Relaxed structures from a DFT study of a Ge vacancy near the interface of SiO2 on Si0.5Ge0.5(001) strained to Si

They can include metastable forms and reference structures, such as a clean host or a free molecule. Learned potentials proposed many of the starting structures, and made any amorphous part.

A periodic cell (Ge43H6O69Si89, charge +1, net moment 1 μB), relaxed in r2SCAN:
207
Lattice="10.8886 0 0 0 10.8886 0 0.5626 0.159 30.5215" pbc="T T T"
O 2.867 8.131 0.157
O 8.388 2.635 0.273
Si 4.379 4.141 0.635
Si 1.694 7.059 0.604
Si 3.936 9.297 0.637
Si 1.305 1.208 0.711
Si 9.131 9.079 0.736
Si 7.28 1.521 0.772
Si 9.458 3.752 0.849
Si 7.498 7.317 0.765
Si 2.796 5.373 1.898
Ge 5.705 2.774 2.044
Si 8.31 5.462 2.003
Ge 0.127 8.204 1.967
Ge 5.62 8.194 1.955
Si 2.795 10.84 2.015
Si 8.274 10.788 2.123
Ge 0.114 2.604 2.194
Ge 4.21 6.727 3.328
Ge 4.213 1.353 3.36
Si 1.536 4.049 3.416
Ge 9.712 6.756 3.434
Si 1.484 9.51 3.44
Si 7.016 4.117 3.472
Si 6.881 9.515 3.493
Ge 9.625 1.224 3.564
Si 2.889 2.721 4.807
Si 2.871 8.133 4.761
Si 8.304 8.148 4.81
Si 8.316 2.718 4.862
Ge 0.167 5.36 4.865
Ge 5.557 5.38 4.851
Ge 0.14 10.762 4.946
Ge 5.525 10.857 4.875
Ge 1.553 1.329 6.235
Ge 1.568 6.769 6.232
Ge 6.976 6.768 6.232
Si 4.155 9.465 6.227
Ge 6.962 1.342 6.256
Si 4.198 4.024 6.263
Si 9.661 4.021 6.261
Si 9.613 9.434 6.292
Si 8.302 5.354 7.638
Ge 5.572 8.153 7.639
Si 2.837 10.796 7.648
Ge 0.158 2.695 7.67
Ge 5.581 2.695 7.692
Si 2.872 5.374 7.662
Ge 0.148 8.115 7.672
Si 8.282 10.812 7.664
Ge 4.189 1.256 9.061
Ge 9.645 1.293 9.067
Si 1.55 4.021 9.059
Si 6.981 4.038 9.067
Ge 9.651 6.703 9.059
Ge 4.206 6.758 9.08
Si 1.517 9.472 9.071
Si 6.95 9.47 9.059
Si 8.293 8.107 10.423
Si 2.889 2.683 10.451
Si 8.304 2.694 10.48
Ge 11.044 5.322 10.481
Ge 5.609 5.362 10.494
Si 2.856 8.149 10.492
Ge 5.54 10.745 10.506
Ge 11.023 10.79 10.499
Ge 6.944 1.283 11.841
Si 9.603 9.416 11.832
Ge 1.581 1.291 11.859
Si 4.217 4.011 11.865
Si 9.67 3.99 11.887
Ge 1.549 6.723 11.877
Ge 7.006 6.749 11.904
Si 4.183 9.412 11.978
Ge 10.961 8.066 13.243
Si 8.216 10.718 13.213
Ge 5.566 2.679 13.318
Ge 11.068 2.657 13.272
Si 2.922 5.354 13.285
Si 8.36 5.372 13.314
Ge 5.576 8.029 13.401
Si 2.879 10.838 13.353
Ge 9.634 1.163 14.501
Si 7.095 3.936 14.592
Si 1.557 4.04 14.637
Si 1.474 9.403 14.569
Si 6.9 9.478 14.735
Ge 4.199 1.352 14.835
Ge 9.645 6.74 14.807
Ge 4.323 6.509 14.891
Si 10.955 10.677 15.934
Si 8.423 2.613 15.98
Si 2.85 8.129 15.962
Si 3.079 3.04 16.136
Ge 11.161 5.375 16.124
Si 8.232 8.161 16.131
Ge 5.628 10.868 16.228
O 1.102 0.853 16.622
Si 4.332 4.885 16.897
Si 10.123 3.592 17.258
Si 1.879 6.591 17.409
Si 3.991 9.561 17.383
Si 9.413 9.718 17.428
Si 7.326 1.177 17.454
O 2.403 2.695 17.635
Si 0.906 2.029 17.727
O 3.196 5.669 17.807
O 5.553 4.411 17.879
Ge 7.023 7.269 17.959
H 3.04 10.505 18.034
O 8.416 10.93 17.967
H 9.634 3.956 18.601
O 6.813 2.159 18.663
O 10.078 8.948 18.708
O 1.203 7.179 18.764
Si 5.388 8.617 18.952
O 0.465 1.302 19.099
Si 6.342 3.658 19.106
O 7.623 4.572 19.524
Si 10.741 7.684 19.497
O 9.707 6.427 19.559
O 5.952 9.972 19.704
Si 8.109 6.121 19.757
O 4.826 7.621 20.129
O 5.373 3.498 20.375
Si 10.913 1.351 20.657
O 9.305 1.24 20.926
O 4.681 1.009 21.04
O 11.174 8.231 20.951
O 0.521 2.775 21.208
Si 5.617 10.596 21.167
O 7.81 6.492 21.311
O 0.682 10.909 21.327
Si 4.622 2.569 21.471
O 3.091 3.015 21.523
Si 4.603 7.852 21.724
O 7.006 0.161 21.832
O 1.572 5.134 21.891
Si 10.918 9.528 21.889
Si 8.584 0.298 22.05
O 4.864 9.432 22.022
O 9.306 9.735 21.977
Si 1.66 3.506 22.086
O 3.09 7.404 22.057
O 5.612 6.949 22.603
Si 2.35 6.196 22.837
Si 7.087 6.3 22.75
O 5.336 2.735 22.91
O 7.03 4.728 23.144
O 0.663 9.263 23.335
O 8.818 0.906 23.523
O 1.363 3.036 23.596
O 3.482 5.315 23.594
O 7.856 7.092 23.929
Si 6.234 3.571 23.96
O 1.382 6.814 23.962
H 1.858 3.405 24.336
Si 0.711 8.172 24.518
O 7.198 2.55 24.755
Si 8.101 1.217 24.932
O 10.134 7.788 25.013
O 5.308 4.283 25.084
Si 3.932 5.116 25.126
Si 8.657 7.277 25.32
O 7.194 10.825 25.4
O 1.53 8.798 25.739
O 2.738 4.228 25.788
O 4.109 6.545 25.845
O 9.289 1.499 25.992
O 8.713 5.842 26.089
O 5.459 8.835 26.19
O 7.989 8.417 26.26
Si 6.888 9.591 26.419
O 0.77 2.676 26.645
H 2.971 10.695 26.583
Si 4.591 7.66 26.918
Si 2.244 9.494 27.005
Si 10.162 2.234 27.125
Si 2.038 3.57 27.091
O 9.396 3.615 27.52
Si 8.986 5.188 27.545
O 3.302 8.385 27.584
O 3.134 2.638 27.822
O 5.295 4.186 27.921
O 6.896 10.215 27.919
O 5.478 6.863 28.028
O 1.623 4.776 28.073
O 1.131 9.926 28.107
O 10.353 1.149 28.328
O 5.385 1.482 28.282
O 10.19 6.038 28.254
O 7.626 5.319 28.403
Si 4.572 2.854 28.519
Si 6.039 5.463 28.617
Si 6.153 0.25 29.009
Si 0.602 5.516 29.073
Si 11.016 10.749 29.071
O 9.904 9.726 29.683
O 1.433 6.697 29.802
O 5.099 10.22 29.84
H 7.751 7.248 29.859
O 7.253 0.907 29.989
O 4.402 3.159 30.106
O 10.951 4.438 30.144
H 2.465 2.244 30.23
O 5.739 5.401 30.221
O 0.899 0.339 30.409

A periodic cell (Ge43H6O69Si89, charge +2), relaxed in r2SCAN:
207
Lattice="10.8886 0 0 0 10.8886 0 0.5626 0.159 30.5215" pbc="T T T"
O 2.861 8.129 0.157
O 8.386 2.631 0.273
Si 4.369 4.138 0.623
Si 1.689 7.054 0.594
Si 3.932 9.294 0.628
Si 1.297 1.199 0.696
Si 9.122 9.071 0.719
Si 7.276 1.516 0.762
Si 9.459 3.748 0.838
Si 7.49 7.308 0.752
Si 2.792 5.37 1.897
Ge 5.617 8.187 1.949
Ge 5.696 2.767 2.035
Si 8.305 5.456 1.996
Ge 0.118 8.2 1.959
Si 2.79 10.837 2.008
Si 8.272 10.781 2.117
Ge 0.118 2.6 2.185
Ge 4.207 6.723 3.32
Ge 4.209 1.347 3.351
Si 1.533 4.044 3.409
Ge 9.707 6.751 3.425
Si 1.479 9.504 3.427
Ge 9.624 1.221 3.547
Si 7.009 4.109 3.459
Si 6.878 9.508 3.485
Si 2.885 2.714 4.805
Ge 5.553 5.375 4.846
Si 2.866 8.128 4.758
Si 8.3 8.14 4.808
Si 8.311 2.711 4.856
Ge 0.163 5.354 4.86
Ge 0.135 10.755 4.939
Ge 5.522 10.851 4.869
Ge 1.547 1.319 6.226
Ge 6.958 1.334 6.247
Ge 1.564 6.76 6.224
Ge 6.973 6.76 6.226
Si 4.152 9.46 6.218
Si 4.196 4.017 6.255
Si 9.657 4.015 6.251
Si 9.609 9.429 6.285
Si 8.298 5.345 7.636
Ge 5.565 8.146 7.635
Si 2.834 10.789 7.645
Ge 0.153 2.686 7.665
Ge 5.579 2.687 7.688
Si 2.868 5.366 7.659
Ge 0.146 8.106 7.668
Si 8.276 10.805 7.661
Ge 4.185 1.251 9.054
Ge 9.64 1.288 9.061
Si 1.544 4.012 9.051
Si 6.977 4.03 9.064
Ge 9.647 6.696 9.051
Ge 4.202 6.751 9.073
Si 1.514 9.464 9.065
Si 6.943 9.463 9.053
Si 2.885 2.676 10.446
Si 8.284 8.097 10.416
Si 8.299 2.686 10.48
Ge 11.037 5.312 10.477
Ge 5.603 5.354 10.491
Si 2.854 8.139 10.489
Ge 5.534 10.739 10.502
Ge 11.019 10.782 10.493
Ge 1.576 1.285 11.85
Ge 6.934 1.28 11.838
Si 9.596 9.406 11.819
Si 4.212 4.002 11.862
Si 9.665 3.982 11.889
Ge 1.545 6.711 11.866
Ge 7.002 6.74 11.898
Si 4.176 9.407 11.973
Ge 10.958 8.058 13.224
Si 8.215 10.712 13.199
Ge 11.07 2.648 13.27
Ge 5.568 2.683 13.322
Si 2.913 5.343 13.279
Si 8.339 5.35 13.31
Si 2.869 10.831 13.347
Ge 5.568 8.014 13.395
Ge 9.624 1.162 14.49
Si 1.558 4.03 14.641
Si 7.063 3.96 14.624
Si 1.461 9.39 14.557
Si 6.882 9.489 14.719
Ge 4.191 1.345 14.82
Ge 9.663 6.709 14.782
Ge 4.306 6.502 14.884
Si 2.833 8.118 15.948
Si 10.918 10.649 15.906
Si 8.42 2.61 15.958
Si 3.08 3.021 16.14
Ge 11.157 5.357 16.133
Si 8.208 8.112 16.072
Ge 5.62 10.867 16.226
O 1.06 0.782 16.656
Si 4.32 4.89 16.883
Si 10.117 3.566 17.254
Si 7.313 1.196 17.435
Si 1.869 6.59 17.405
Si 3.976 9.553 17.36
Si 9.368 9.709 17.451
O 2.392 2.649 17.623
Si 0.892 1.993 17.73
O 3.181 5.663 17.8
O 5.581 4.527 17.874
Ge 7.15 7.379 18.012
H 3.042 10.486 18.046
O 8.389 10.934 17.967
O 6.786 2.204 18.619
H 9.628 3.927 18.597
O 10.053 8.943 18.716
O 1.212 7.207 18.755
Si 5.367 8.639 18.948
O 0.451 1.292 19.111
Si 6.333 3.7 19.085
O 7.632 4.595 19.508
Si 10.764 7.703 19.513
O 9.741 6.432 19.585
O 5.949 9.989 19.681
Si 8.158 6.109 19.8
O 4.85 7.616 20.113
O 5.364 3.532 20.348
Si 10.906 1.369 20.672
O 9.297 1.254 20.929
O 4.691 1.035 21.005
O 11.2 8.264 20.953
O 0.513 2.803 21.193
Si 5.613 10.616 21.15
O 7.832 6.496 21.331
Si 4.618 2.593 21.448
O 0.682 10.938 21.357
O 3.087 3.031 21.493
Si 4.607 7.86 21.712
O 7.004 0.16 21.817
O 1.572 5.15 21.884
Si 10.922 9.551 21.905
Si 8.58 0.302 22.049
O 3.097 7.406 22.032
O 4.85 9.446 21.986
O 9.306 9.74 21.961
Si 1.66 3.522 22.073
O 5.625 6.972 22.592
Si 2.358 6.207 22.83
Si 7.09 6.311 22.77
O 5.337 2.754 22.883
O 7.026 4.74 23.149
O 0.65 9.276 23.353
O 8.813 0.898 23.523
O 1.371 3.038 23.579
O 3.491 5.327 23.584
O 7.857 7.105 23.942
Si 6.228 3.573 23.953
O 1.399 6.834 23.955
H 1.86 3.405 24.324
Si 0.715 8.177 24.53
O 7.189 2.545 24.739
Si 8.091 1.214 24.931
O 10.144 7.77 25.024
O 5.298 4.274 25.079
Si 3.926 5.115 25.12
Si 8.662 7.279 25.335
O 7.185 10.823 25.395
O 1.532 8.804 25.75
O 2.725 4.227 25.77
O 4.104 6.539 25.847
O 9.275 1.499 25.992
O 8.701 5.84 26.095
O 5.465 8.823 26.179
O 8 8.425 26.269
Si 6.886 9.589 26.416
O 0.762 2.671 26.631
H 2.978 10.701 26.593
Si 4.593 7.656 26.915
Si 2.253 9.498 27.012
Si 10.157 2.23 27.12
Si 2.029 3.568 27.074
O 9.395 3.612 27.523
Si 8.98 5.182 27.548
O 3.311 8.387 27.587
O 3.127 2.638 27.807
O 5.288 4.185 27.918
O 6.887 10.214 27.914
O 5.481 6.861 28.026
O 1.615 4.774 28.058
O 1.142 9.926 28.12
O 10.353 1.145 28.324
O 5.376 1.483 28.283
O 10.182 6.037 28.257
O 7.623 5.308 28.412
Si 4.56 2.855 28.51
Si 6.036 5.459 28.613
Si 6.145 0.25 29.001
Si 0.599 5.511 29.062
Si 11.01 10.744 29.067
O 9.894 9.716 29.669
O 1.434 6.69 29.794
H 7.741 7.239 29.848
O 5.095 10.219 29.837
O 7.249 0.902 29.983
O 4.38 3.161 30.098
O 10.955 4.433 30.139
H 2.453 2.217 30.198
O 5.731 5.399 30.219
O 0.869 0.329 30.424

A periodic cell (Ge43H6O69Si89, charge +2), relaxed in r2SCAN:
207
Lattice="10.8886 0 0 0 10.8886 0 0.5626 0.159 30.5215" pbc="T T T"
O 2.859 8.169 0.132
O 8.384 2.666 0.257
Si 4.401 4.152 0.591
Si 1.69 7.087 0.551
Si 3.942 9.328 0.585
Si 1.305 1.232 0.666
Si 7.289 1.534 0.732
Si 7.495 7.334 0.726
Si 9.131 9.097 0.702
Si 9.457 3.783 0.82
Si 2.809 5.399 1.856
Ge 0.128 8.229 1.944
Ge 5.622 8.222 1.919
Ge 5.712 2.79 2.023
Si 8.309 5.493 1.987
Si 2.811 10.88 1.979
Si 8.292 10.813 2.107
Ge 0.124 2.632 2.161
Ge 4.219 1.385 3.333
Ge 4.21 6.763 3.28
Si 1.543 4.084 3.371
Si 7.016 4.143 3.437
Ge 9.716 6.788 3.407
Si 1.493 9.546 3.39
Ge 9.635 1.264 3.528
Si 6.884 9.543 3.456
Si 2.877 8.168 4.738
Si 2.892 2.76 4.787
Si 8.319 2.756 4.849
Ge 0.18 5.393 4.841
Ge 5.561 5.427 4.819
Si 8.308 8.183 4.794
Ge 0.153 10.797 4.92
Ge 5.536 10.892 4.854
Ge 1.555 1.37 6.203
Ge 6.965 1.377 6.231
Si 4.206 4.078 6.223
Si 9.671 4.061 6.231
Ge 1.572 6.806 6.202
Ge 6.975 6.804 6.203
Si 4.163 9.504 6.195
Si 9.619 9.478 6.257
Si 8.31 5.397 7.62
Ge 5.574 8.194 7.626
Si 2.849 10.841 7.627
Ge 0.159 2.729 7.657
Ge 5.59 2.754 7.668
Si 2.882 5.42 7.652
Ge 0.157 8.158 7.651
Si 8.296 10.858 7.652
Ge 4.192 1.327 9.017
Si 1.549 4.069 9.031
Ge 9.647 6.759 9.024
Si 1.516 9.527 9.043
Si 6.953 9.519 9.03
Ge 9.648 1.34 9.062
Si 6.998 4.08 9.052
Ge 4.209 6.81 9.068
Si 2.881 2.723 10.441
Si 8.304 8.164 10.413
Si 8.318 2.735 10.488
Ge 5.627 5.415 10.474
Ge 11.036 5.372 10.455
Si 2.851 8.216 10.476
Ge 5.555 10.83 10.465
Ge 11.032 10.838 10.497
Ge 6.943 1.337 11.849
Si 4.222 4.055 11.818
Ge 1.521 6.788 11.835
Si 9.604 9.474 11.834
Ge 1.57 1.349 11.87
Si 9.677 4.051 11.894
Ge 7.014 6.819 11.88
Si 4.177 9.535 11.916
Si 2.932 5.428 13.206
Si 8.225 10.77 13.236
Ge 5.561 2.737 13.306
Ge 11.092 2.732 13.313
Si 8.355 5.425 13.309
Ge 5.558 8.149 13.303
Ge 10.948 8.108 13.258
Si 2.89 10.918 13.373
Ge 9.603 1.264 14.541
Si 1.645 4.13 14.623
Si 6.975 4.105 14.628
Si 1.508 9.427 14.562
Ge 4.407 6.553 14.721
Si 6.896 9.492 14.72
Ge 9.618 6.777 14.822
Ge 4.198 1.465 14.859
Si 2.904 8.106 15.949
Si 10.936 10.675 15.922
Si 8.338 2.719 16.034
Ge 0.309 5.406 16.116
Si 3.227 3.283 16.223
Si 8.058 8.046 16.204
Ge 5.612 10.898 16.213
O 1.087 0.84 16.623
Si 10.138 3.625 17.245
Si 4.613 5.088 17.337
Si 1.907 6.612 17.444
Si 3.983 9.586 17.374
Si 9.35 9.644 17.391
Si 7.313 1.157 17.472
O 2.406 2.774 17.589
Si 0.932 2.055 17.692
Ge 6.606 6.875 17.825
O 8.414 10.904 17.891
O 3.233 5.776 17.959
H 2.988 10.516 17.976
O 5.284 4.042 18.391
H 9.754 4.026 18.61
O 1.109 7.187 18.73
O 10.026 8.971 18.71
O 6.849 1.96 18.808
Si 5.31 8.534 18.951
O 0.51 1.339 19.075
Si 6.399 3.411 19.381
O 9.54 6.454 19.417
O 7.68 4.399 19.529
Si 10.633 7.66 19.464
Si 7.985 6.004 19.688
O 5.954 9.831 19.741
O 4.652 7.574 20.105
Si 10.967 1.265 20.635
O 5.71 3.216 20.805
O 9.358 1.158 20.909
O 11.051 8.122 20.95
O 4.666 0.824 21.226
Si 5.655 10.439 21.228
O 0.724 10.777 21.225
O 0.602 2.635 21.277
O 7.739 6.361 21.261
O 3.192 2.949 21.544
Si 4.674 2.372 21.709
Si 4.538 7.725 21.719
O 7.058 10.941 21.82
O 1.585 5.007 21.925
Si 10.949 9.446 21.883
Si 8.623 0.272 22.069
Si 1.743 3.384 22.126
O 3.019 7.336 22.099
O 4.948 9.255 22.09
O 9.366 9.723 22.114
O 5.516 6.715 22.505
Si 7.008 6.135 22.695
Si 2.319 6.098 22.869
O 6.986 4.567 23.118
O 5.226 2.538 23.224
O 0.795 9.168 23.286
O 8.786 0.995 23.501
O 1.495 2.901 23.643
O 3.478 5.25 23.622
O 7.708 6.975 23.889
O 1.334 6.69 23.998
Si 6.217 3.499 24.073
H 1.991 3.301 24.364
Si 0.667 8.082 24.472
O 10.019 7.781 24.777
O 7.223 2.555 24.914
Si 8.125 1.212 24.951
Si 3.948 5.121 25.149
O 5.359 4.349 25.157
Si 8.593 7.224 25.215
O 7.239 10.792 25.376
O 2.779 4.213 25.826
O 4.078 6.575 25.829
O 1.362 8.652 25.8
O 9.342 1.445 25.996
O 8.746 5.81 26.015
O 7.958 8.35 26.202
O 5.448 8.857 26.186
Si 6.904 9.564 26.384
H 2.846 10.63 26.373
O 0.785 2.678 26.659
Si 4.57 7.684 26.898
Si 2.171 9.457 26.935
Si 10.175 2.233 27.119
Si 2.059 3.557 27.106
O 9.387 3.609 27.496
Si 8.991 5.185 27.481
O 3.278 8.417 27.552
O 3.144 2.609 27.84
O 5.293 4.189 27.914
O 6.938 10.196 27.89
O 5.445 6.876 28.017
O 1.654 4.764 28.097
O 1.14 9.962 28.09
O 5.429 1.489 28.25
O 10.201 6.035 28.192
O 7.628 5.355 28.337
O 10.359 1.186 28.361
Si 4.593 2.845 28.499
Si 6.043 5.479 28.573
Si 6.188 0.246 28.959
Si 0.603 5.536 29.032
Si 11.023 10.767 29.054
O 9.907 9.737 29.658
O 1.421 6.735 29.76
H 7.763 7.252 29.821
O 5.119 10.23 29.793
O 7.277 0.898 29.965
O 4.429 3.142 30.096
O 10.941 4.489 30.132
H 2.436 2.268 30.169
O 5.769 5.406 30.19
O 0.9 0.328 30.416

A periodic cell (Ge43H6O69Si89, charge +2), relaxed in r2SCAN:
207
Lattice="10.8886 0 0 0 10.8886 0 0.5626 0.159 30.5215" pbc="T T T"
O 2.864 8.147 0.128
O 8.385 2.655 0.241
Si 4.387 4.135 0.598
Si 1.689 7.074 0.556
Si 3.936 9.309 0.603
Si 1.312 1.21 0.672
Si 7.287 1.529 0.728
Si 7.496 7.326 0.725
Si 9.13 9.084 0.706
Si 9.458 3.771 0.807
Si 2.802 5.386 1.854
Ge 0.133 8.223 1.937
Ge 5.624 8.209 1.918
Ge 5.718 2.784 2.016
Si 8.313 5.481 1.972
Si 2.812 10.864 1.984
Ge 0.126 2.624 2.145
Si 8.287 10.805 2.094
Ge 4.227 1.372 3.324
Ge 4.212 6.748 3.278
Si 1.54 4.071 3.367
Si 7.022 4.139 3.433
Ge 9.719 6.777 3.394
Si 1.493 9.537 3.397
Ge 9.636 1.255 3.517
Si 6.886 9.534 3.45
Si 2.886 8.16 4.723
Si 2.901 2.748 4.759
Si 8.329 2.75 4.829
Ge 0.179 5.384 4.822
Ge 5.563 5.416 4.811
Si 8.316 8.174 4.769
Ge 5.542 10.883 4.839
Ge 0.155 10.797 4.908
Ge 1.568 1.371 6.191
Ge 6.974 1.374 6.212
Si 4.202 4.059 6.208
Si 9.673 4.059 6.221
Ge 1.579 6.796 6.181
Ge 6.987 6.804 6.188
Si 4.173 9.496 6.184
Si 9.621 9.471 6.24
Ge 0.181 2.741 7.627
Ge 5.593 2.741 7.635
Si 2.879 5.403 7.618
Si 8.317 5.399 7.596
Ge 0.164 8.15 7.613
Ge 5.597 8.198 7.603
Si 2.861 10.836 7.6
Si 8.302 10.852 7.617
Ge 4.211 1.308 9.005
Ge 9.664 1.342 9.011
Si 1.55 4.074 9.034
Si 6.987 4.084 9.011
Ge 4.218 6.793 9.013
Ge 9.663 6.762 9.008
Si 1.522 9.521 9.003
Si 6.977 9.524 9.024
Si 2.896 2.71 10.398
Si 8.328 2.747 10.403
Ge 5.625 5.419 10.433
Si 2.874 8.197 10.403
Si 8.335 8.173 10.389
Ge 11.034 10.826 10.439
Ge 11.042 5.392 10.455
Ge 5.585 10.826 10.457
Ge 1.577 1.322 11.81
Ge 7.013 1.349 11.807
Si 4.221 4.051 11.783
Si 9.634 4.062 11.843
Ge 1.539 6.839 11.817
Ge 7.023 6.823 11.831
Si 9.635 9.487 11.823
Si 4.205 9.471 11.861
Ge 11.032 2.689 13.18
Ge 5.655 2.796 13.221
Si 2.95 5.45 13.157
Si 8.282 10.805 13.217
Si 8.312 5.426 13.276
Ge 5.59 8.117 13.289
Ge 11.013 8.182 13.265
Si 2.885 10.823 13.261
Si 1.502 4.154 14.455
Ge 4.31 1.313 14.62
Ge 9.664 1.272 14.57
Si 6.919 4.194 14.683
Ge 4.45 6.5 14.711
Ge 9.639 6.796 14.723
Si 1.573 9.444 14.66
Si 6.917 9.539 14.669
Si 3.181 3.096 15.599
Si 8.35 2.746 15.988
Ge 11.12 5.404 16.033
Si 2.973 7.996 15.987
Si 11.131 10.876 16.022
Si 8.287 8.25 16.069
Ge 5.639 10.901 16.189
O 1.246 1.139 16.708
Si 10.085 3.685 17.267
Si 4.005 9.571 17.339
Si 7.321 1.218 17.435
Si 1.798 6.532 17.398
Si 9.489 9.816 17.423
Si 3.392 3.891 17.791
Si 0.861 2.171 17.935
O 2.875 5.42 17.948
Ge 7.065 7.403 17.917
H 2.977 10.481 17.918
O 8.425 10.978 17.9
O 2.267 2.874 18.434
O 4.888 3.817 18.389
H 9.606 4.167 18.573
O 6.802 2.046 18.739
O 1.071 7.219 18.677
O 9.986 8.982 18.735
Si 5.352 8.661 18.958
O 11.088 1.237 19.075
Si 6.19 3.438 19.303
O 7.348 4.589 19.304
O 9.582 6.413 19.477
Si 10.626 7.67 19.47
Si 7.988 6.058 19.684
O 5.913 9.957 19.792
O 4.768 7.585 20.05
Si 10.831 1.254 20.679
O 5.67 3.227 20.797
O 9.243 1.174 21.026
O 11.051 8.139 20.951
O 0.566 2.638 21.195
O 4.604 0.85 21.301
O 7.757 6.297 21.269
Si 5.589 10.468 21.306
O 0.638 10.796 21.265
O 3.154 2.988 21.537
Si 4.632 2.409 21.736
Si 4.545 7.699 21.667
O 1.525 5.001 21.918
Si 10.895 9.443 21.907
O 3.024 7.264 21.975
O 6.978 10.919 21.967
Si 1.682 3.379 22.096
O 4.865 9.238 22.081
O 9.301 9.687 22.124
Si 8.552 0.236 22.169
O 5.526 6.711 22.473
Si 7.009 6.119 22.706
Si 2.31 6.088 22.83
O 6.981 4.556 23.138
O 5.187 2.578 23.241
O 0.751 9.182 23.302
O 8.78 0.931 23.599
O 1.415 2.863 23.595
O 3.464 5.248 23.596
O 7.702 6.972 23.888
O 1.358 6.723 23.958
Si 6.196 3.509 24.104
H 1.893 3.25 24.337
Si 0.658 8.081 24.479
O 10.018 7.739 24.78
O 7.19 2.547 24.931
Si 8.082 1.198 25.025
Si 3.904 5.115 25.139
O 5.334 4.375 25.166
Si 8.582 7.213 25.225
O 7.17 10.794 25.423
O 2.738 4.182 25.784
O 4.009 6.566 25.829
O 1.351 8.648 25.803
O 8.72 5.801 26.024
O 9.285 1.434 26.076
O 7.952 8.355 26.193
O 5.428 8.816 26.184
Si 6.87 9.54 26.412
H 2.843 10.618 26.369
O 0.757 2.667 26.659
Si 4.534 7.659 26.903
Si 2.159 9.456 26.943
Si 2.036 3.551 27.094
Si 10.156 2.234 27.165
O 9.378 3.617 27.52
Si 8.977 5.191 27.5
O 3.257 8.411 27.561
O 3.13 2.615 27.827
O 5.298 4.161 27.912
O 6.906 10.155 27.919
O 5.412 6.843 28.007
O 1.636 4.777 28.059
O 1.123 9.974 28.081
O 5.4 1.462 28.243
O 10.19 6.046 28.195
O 7.612 5.361 28.346
O 10.365 1.198 28.406
Si 4.578 2.828 28.501
Si 6.025 5.459 28.58
Si 6.166 0.233 28.975
Si 0.597 5.535 29.026
Si 11.019 10.76 29.076
O 9.9 9.725 29.657
O 1.421 6.723 29.758
H 7.756 7.254 29.819
O 5.099 10.228 29.813
O 7.263 0.903 29.953
H 2.433 2.224 30.15
O 4.415 3.128 30.094
O 10.939 4.469 30.107
O 5.749 5.392 30.19
O 0.906 0.292 30.436
